formula  theory  q$_{ads}$ (Bader) [e]  adsorption-induced work function change at a coverage of one adsorbate per 1.37 nm² [eV]  ω$_{max}$ of the adsorbate (harmonic) [cm^-1]
CH$_3$CHCH adsorbed on an aluminum-terminated γ-TiAl(110) slab  rev-vdW-DF2  -1.76  -0.16  3002